Formula	Symmetry	System	Functional	Remark	Result
ordered Ba<sub>0.5</sub>Sr<sub>0.5</sub>TiO<sub>3</sub>	I4mm, No. 107	Ti vacancy	r2SCAN with HSE06 band edges	By its imaginary polar vibration the perfect crystal would distort at 0 K, and these numbers are for the undistorted form	(2+/1+) double donor level above the valence band 0.60 eV; (2+/1+) double donor level below the conduction band 2.74 eV; (1+/0) donor level above the valence band 0.97 eV; donor ionization energy (1+/0) 2.37 eV; (0/4−) transition level above the valence band 1.05 eV; (0/4−) transition level below the conduction band 2.28 eV
(010)-oriented Mn<sub>3</sub>B surface	Cmcm, No. 63	top layer Mn, then 2 Mn	r2SCAN	-	surface energy per unit area 1.93 J m-2
(010)-oriented Ga<sub>3</sub>Rh surface	Cmcm, No. 63	top layer Ga, then 2 Ga	r2SCAN	-	outward relaxation of surface Ga atoms relative to the slab center -0.17 Å
(100)-oriented monoclinic MnSb<sub>2</sub>S<sub>4</sub> surface	C2/m, No. 12	top layer Sb, then 2 S	r2SCAN+rVV10	-	outward relaxation of surface Sb atoms relative to the slab center -0.12 Å
(11-23)-oriented huntite-type holmium aluminum borate surface	-	top layer a half layer of O, then Al (out of Al<sub>2</sub>BO), B, 2 O (out of 3 O), a half layer of O, O, a half layer of B, Al, 2 O, 2 O, Al<sub>2</sub>B (out of Al<sub>2</sub>BO) and B, from the bulk band edges	r2SCAN	4f levels left out	ionization energy 7.77 eV
h-boron nitride	P6<sub>3</sub>/mmc, No. 194	Sr replacing B	HSE06	-	(1+/0) donor level above the valence band 1.46 eV; donor ionization energy (1+/0) 4.06 eV; acceptor ionization energy (0/1−) 2.40 eV; (0/1−) acceptor level below the conduction band 3.11 eV
diamond (carbon)	-	C self-interstitial adjacent to a Be substitutional	r2SCAN	Be_C–C_i(+2) has rearranged away from the named sites; Be_C–C_i(0) has rearranged away from the named sites	(2+/0) transition level above the valence band 2.28 eV
(0001)-oriented Ag<sub>3</sub>NSeO<sub>3</sub> surface	R3c, No. 161	top layer a half layer of Ag, then 3 O, from the bulk band edges	HSE06	-	ionization energy 6.37 eV
Rb<sub>2</sub>In<sub>2</sub>Te<sub>6</sub>O<sub>16</sub>	P-1, No. 2	Ba replacing Rb	r2SCAN with HSE06 band edges	-	unpaired-spin count for q = +1 0.00; unpaired-spin count for q = 0 1; unpaired-spin count for q = -1 0.00
yttrium oxytungstate (Y<sub>2</sub>WO<sub>6</sub>)	P2/c, No. 13	O vacancy (V<sub>O</sub>) diffusion, ion charge: -2, path: the easiest that leads in all three directions	r2SCAN on a learned potential's paths	-	E<sub>m</sub> (3D) 1.52 eV
HgCu<sub>2</sub>GeTe<sub>2</sub>Se<sub>2</sub>	C2, No. 5	Al replacing Ge, defect formation energy minimized over growth conditions	r2SCAN+rVV10 with HSE06 band edges	-	formation energy for E<sub>F</sub> in the middle of the band gap 0.60 eV
LuV2O6	P-1	(001) surface, ending in O over O and V	r2SCAN+U	-	outward relaxation of surface O atoms relative to the slab center -1.20 Å
trigonal yttrium oxyfluoride	-	Zr replacing Y	HSE06	-	emission bandwidth at 300 K for hole capture by a center of charge 0 0.76 eV
InCaF<sub>5</sub>	C2/c, No. 15	La replacing Ca, defect formation energy minimized over growth conditions	r2SCAN with HSE06 band edges	-	formation energy in the +1 charge state with the Fermi level at the valence band maximum -4.87 eV; formation energy in the 0 charge state with the Fermi level at the valence band maximum 0.78 eV; formation energy in the -1 charge state with the Fermi level at the valence band maximum 7.39 eV
orthorhombic-I HfO2	Pbca	(001) surface, ending in O over O and Hf	r2SCAN	-	outward relaxation of surface O atoms relative to the slab center -0.18 Å
PdY<sub>6</sub>Br<sub>10</sub>	P-1, No. 2	H in an interstitial position, defect formation energy minimized over growth conditions	r2SCAN+rVV10 with HSE06 band edges	-	formation energy in the +1 charge state with the Fermi level at the valence band maximum 0.73 eV; formation energy in the -1 charge state with the Fermi level at the valence band maximum 1.36 eV
ordered CdSn<sub>0.5</sub>Ge<sub>0.5</sub>P<sub>2</sub>	I-4, No. 82	Cd vacancy, 2c position, (x, y, z) = (0, 0.5, 0.25)	r2SCAN with HSE06 band edges	further charges may be stable	unpaired-spin count for q = +2 0.00; unpaired-spin count for q = +1 1; unpaired-spin count for q = -2 0.00
CuAu-ordered In<sub>0.5</sub>Ga<sub>0.5</sub>P	P-4m2, No. 115	neutral Ga vacancy, Ga-rich chemical potentials	r2SCAN	-	formation energy of the unrelaxed defect 4.95 eV
alpha-Al2O3	R-3c	Ge on Al's site next to Ge on Al's site	PBE0	-	E<sub>bind</sub> for (Ge<sub>Al</sub>–Ge<sub>Al</sub>) (q = +2) formed from Ge<sub>Al</sub> (q = +1) + Ge<sub>Al</sub> (q = +1) (positive = bound) -0.42 eV; E<sub>bind</sub> for (Ge<sub>Al</sub>–Ge<sub>Al</sub>) (q = 0) formed from Ge<sub>Al</sub> (q = -1) + Ge<sub>Al</sub> (q = +1) (positive = bound) 0.67 eV; E<sub>bind</sub> for (Ge<sub>Al</sub>–Ge<sub>Al</sub>) (q = -2) formed from Ge<sub>Al</sub> (q = -1) + Ge<sub>Al</sub> (q = -1) (positive = bound) -0.24 eV
copper germanate (CuGeO<sub>3</sub>)	R-3, No. 148	-	r2SCAN	-	minimum Ge–O interatomic distance 1.74 Å; minimum Cu–O interatomic distance 1.91 Å
HfZrO4	Pc	P migration by the interstitial mechanism, ordered ferroelectric, charge +5	r2SCAN	r2SCAN's barrier changed by -0.33 eV from the smaller supercell to the larger, so it may not be converged in the cell's size	E<sub>mig</sub> along [1 0 0] 1.54 eV; diffusion barrier in the (0 1 0) plane (upper limit) 1.95 eV; migration barrier ΔE<sub>m</sub> in all three dimensions (upper limit) 3.38 eV
Sr<sub>2</sub>Sn(Se<sub>4</sub>)(OH)<sub>6</sub>·6H<sub>2</sub>O	P-1, No. 2	-	r2SCAN+rVV10	-	volume per atom 11.0 A^3/atom
baddeleyite titania	-	Er replacing Ti	r2SCAN with HSE06 band edges	-	free-to-bound emission linewidth at 300 K (electron capture in charge state 0) 0.61 eV
4H-silicon carbide	-	Co replacing Si, Wyckoff 2b, x = 1/3, y = 2/3, z = 0.25, at the chemical potential limit most favourable to the defect	r2SCAN with HSE06 band edges	-	formation energy for E<sub>F</sub> in the middle of the band gap 3.84 eV
(101)-oriented W<sub>5</sub>Ge<sub>3</sub> surface	I4/mcm, No. 140	top layer W, then Ge	r2SCAN	-	WF 4.57 eV
Bi2O2(SeO4)	Ccce	-	r2SCAN with HSE06 band edges	-	p-type pinning level above the valence band edge 1.80 eV; n-type doping limit below the CBM 1.27 eV
(010)-oriented ZrCu<sub>2</sub>Na<sub>2</sub>S<sub>4</sub> surface	C2/m, No. 12	top layer ZrCu2Na2S4, then ZrCu2Na2S4	r2SCAN	-	surface energy per unit area 0.68 J m-2
beta-silver metavanadate	Cm, No. 8	N replacing O, Wyckoff 2a, (x, y, z) = (0.43, 0, 0.85), μ<sub>i</sub> fixed by the compound's decomposition products	r2SCAN with HSE06 band edges	-	formation energy in the -1 charge state with the Fermi level at the valence band maximum 5.19 eV
kesterite ZnAg<sub>2</sub>GeS<sub>4</sub>	I-4, No. 82	N replacing S, defect formation energy minimized over growth conditions	r2SCAN with HSE06 band edges	-	formation energy for E<sub>F</sub> in the middle of the band gap 2.77 eV
selenium monosulfide (SeS)	Fddd, No. 70	(001)-oriented surface, top layer Se, then 2 S, from the bulk band edges	HSE06	-	electron affinity (EA) 3.47 eV
AlZn<sub>2</sub>O<sub>2</sub>N	Cmc2<sub>1</sub>, No. 36	C replacing O, chemical potential limit: equilibrium with host decomposition phases	r2SCAN with HSE06 band edges	further charges may be stable	formation energy for E<sub>F</sub> in the middle of the band gap 5.06 eV
yttrium pyrogermanate (Y<sub>2</sub>Ge<sub>2</sub>O<sub>7</sub>)	P4<sub>3</sub>2<sub>1</sub>2, No. 96	-	r2SCAN	-	minimum Ge–O interatomic distance 1.74 Å; minimum Y–O interatomic distance 2.22 Å